Computed values

## orthorhombic ordered Ga₀.₆₂₅Al₀.₃₇₅P₀.₁₂₅Sb₀.₈₇₅ (No. 25)
r2SCAN50 results
calculated lowest direct bandgap: 2.979 eV

## trigonal ordered W₀.₅Mo₀.₅S₀.₂₅Se₁.₇₅ (No. 156), under biaxial strain of +1.5% in the (0001) plane
HSE06@PBE results
calculated lowest direct bandgap: 1.027 eV

## orthorhombic InAgTeS (No. 24), ε_[100] = -2%, uniaxial
HSE06@PBE results
calculated lowest direct bandgap: 1.022 eV

## rhombohedral Sn₃HfS₇Se (No. 160), under biaxial strain of -0.8% in the (0001) plane
r²SCAN results
calculated lowest direct bandgap: 0.995 eV